Computed values

DFT-r2SCAN gives GaAl<sub>2</sub>PAs<sub>2</sub> (I-4m2) (ε = +2% along [001], all other strain components zero) an energy relative to the unstrained cell of 3.250 meV/atom and a uniaxial stress, positive in tension of 2.409 GPa.